DFT results

carbon dioxide (P4₂/mnm) was studied in mBEEF, where its computed energy gap equals 7.11 eV.